First-principles data

Within DFT-r2SCAN, Sb substituting for Ge in Fe3Ge in Fm-3m, No. 225 (1-in-8 replacement) is found to have a lattice constant a of 5.787 Å, a mean distance from the doped site to its 8 nearest neighbours of 2.578 Å and a change in volume per atom of 1.815 %.
Within r²SCAN+rVV10, Fe substituting for W (next to 1 S) in NbW3S4Te4 in Pm, No. 6 (1-in-6 replacement) is found to have a lattice constant a of 5.900 Å, a lattice constant b of 3.376 Å, a lattice constant c of 13.44 Å, a mean distance from the doped site to its nearest neighbour of 2.273 Å and a change in volume per atom of -0.731 %.
Within DFT-r2SCAN, S substituting for O in vanadium(IV) oxyfluoride in Pnn2, No. 34 (1-in-8 replacement) is found to have a lattice constant a of 5.406 Å, a lattice constant b of 7.407 Å, a lattice constant c of 5.186 Å, a mean distance from the doped site to its nearest neighbour of 2.065 Å and a change in volume per atom of 0.837 %.
Within DFT-r2SCAN, Be substituting for Cu in chalcopyrite copper indium selenide (dopant: Be, 10%) is found to have a lattice constant a of 5.796 Å, a lattice constant c of 11.70 Å, a mean distance from the doped site to its 4 nearest neighbours of 2.287 Å and a change in volume per atom of -0.009 %.
Within DFT-r2SCAN, Cd substituting for In in ZnInNO in Pmc21, No. 26 (1-in-8 replacement) is found to have a lattice constant a of 3.422 Å, a lattice constant b of 5.854 Å, a lattice constant c of 5.469 Å, a mean distance from the doped site to its 4 nearest neighbours of 2.227 Å and a change in volume per atom of 0.185 %.
Within DFT-HSE06, RbSrSb in P4/nmm is found to have a lattice constant a of 5.674 Å, a lattice constant c of 8.606 Å, a density of 3.534 g/cm³, a mean distance to the nearest neighbour of 3.437 Å and a shortest distance between two atoms of 3.323 Å.
In substituting for Nb in L12 NbRu3 in Pm-3m, No. 221 (1-in-8 replacement) was studied in DFT-r2SCAN, where its lattice constant a equals 3.878 Å, its mean distance from the doped site to its 12 nearest neighbours equals 2.774 Å and its change in volume per atom equals 0.502 %.
In5GaP3As3 in Pmm2, No. 25 was studied in DFT-r2SCAN, where its lattice constant a equals 4.188 Å, its lattice constant b equals 4.195 Å and its lattice constant c equals 17.83 Å.
Within DFT-r2SCAN, Hf5Co2Au in I4/mcm is found to have a lattice constant a of 7.175 Å and a lattice constant c of 11.37 Å.
C substituting for O in tetragonal rutile vanadium(IV) oxide (1-in-16 replacement) was studied in DFT-r2SCAN, where its lattice constant a equals 4.590 Å, its lattice constant c equals 2.840 Å, its mean distance from the doped site to its 3 nearest neighbours equals 1.931 Å and its change in volume per atom equals 2.514 %.
indium monoantimonide was studied in DFT-PBEsol, where its lattice constant a equals 6.520 Å. When InSb (F-43m) is measured, a = 6.48 Å (cubic).
Within DFT-r2SCAN, Zr substituting for Sb in rhombohedral Sb in R-3m (1 in 54) is found to have a lattice constant a of 4.346 Å, a lattice constant c of 11.45 Å, a mean distance from the doped site to its 6 nearest neighbours of 2.994 Å and a change in volume per atom of -0.959 %.
In2Ga3PAs4 in Cm was studied in DFT-r2SCAN, where its lattice constant a equals 13.62 Å, its lattice constant b equals 4.087 Å and its lattice constant c equals 10.04 Å.
Within DFT-r2SCAN, V4ZnC2S in P-6m2 is found to have a lattice constant a of 3.015 Å, a lattice constant c of 11.72 Å, a density of 5.856 g/cm³, a mean distance to the nearest neighbour of 2.158 Å and a shortest distance between two atoms of 1.997 Å.
Lu substituting for Y in MgY2Cu2 in P4/mbm (12.5% Lu) was studied in DFT-r2SCAN, where its lattice constant a equals 7.649 Å, its lattice constant c equals 3.651 Å, its mean distance from the doped site to its 6 nearest neighbours equals 2.866 Å and its change in volume per atom equals -0.877 %.
Rh3CuAl2 in P4/mmm, No. 123 was studied in DFT-r2SCAN, where its lattice constant a equals 2.967 Å and its lattice constant c equals 8.877 Å.
Mo substituting for W in TaW2 in I4/mmm, No. 139 (1-in-18 replacement) was studied in DFT-r2SCAN, where its lattice constant a equals 3.197 Å, its lattice constant c equals 9.657 Å, its mean distance from the doped site to its 8 nearest neighbours equals 2.762 Å and its change in volume per atom equals -0.060 %.
Within DFT-r2SCAN, Pt substituting for Si in beta-ZrSi in Cmcm (1 in 12) is found to have a lattice constant a of 3.802 Å, a lattice constant b of 9.982 Å, a lattice constant c of 3.774 Å, a mean distance from the doped site to its 9 nearest neighbours of 2.743 Å and a change in volume per atom of 1.627 %.
Y2RuPt3Ga4 in P-4m2, No. 115 was studied in DFT-PBEsol, where its lattice constant a equals 4.222 Å and its lattice constant c equals 10.08 Å.
Within DFT-PBEsol, Ba substituting for Rb in Rb2KVOF5 in I4mm, No. 107 (1-in-6 replacement) (remark: doubtful: the cell's symmetry or starting geometry may have kept it from a lower structure) is found to have a lattice constant a of 6.202 Å, a lattice constant c of 8.795 Å, a mean distance from the doped site to its 12 nearest neighbours of 2.967 Å and a change in volume per atom of -0.915 %.
Within DFT-r2SCAN, C substituting for N (site 3 of 3) in AlB3N3As in Pm (1 in 12) is found to have a lattice constant a of 5.047 Å, a lattice constant b of 2.694 Å, a lattice constant c of 6.089 Å, a mean distance from the doped site to its 3 nearest neighbours of 1.520 Å and a change in volume per atom of 0.608 %.
Sc5GeTe5 in C2/m, No. 12 was studied in DFT-r2SCAN, where its lattice constant a equals 12.99 Å, its lattice constant b equals 5.815 Å, its lattice constant c equals 8.184 Å, its density equals 5.303 g/cm³, its mean distance to the nearest neighbour equals 2.820 Å and its β of the conventional cell equals 108.6 °.
Within DFT-r2SCAN, La2NTe in Cccm, No. 66 is found to have a lattice constant a of 5.886 Å, a lattice constant b of 13.37 Å and a lattice constant c of 5.950 Å.
Sr4MgZnSb4 in Cm, No. 8 was studied in DFT-HSE06, where its lattice constant a equals 17.71 Å, its lattice constant b equals 4.715 Å, its lattice constant c equals 7.982 Å, its density equals 4.622 g/cm³, its mean distance to the nearest neighbour equals 3.018 Å and its β of the conventional cell equals 90.94 °.